AgFeIr$_{2}$ (space group Fm$\bar{3}$m) / PBEsol / crystal density: 16.12 g cm⁻³ / mean nearest-neighbour (NN) spacing: 2.637 Å / unit-cell parameter a: 6.090 Å / mean bond length between the Ag site and its 8 nearest neighbours: 2.637 Å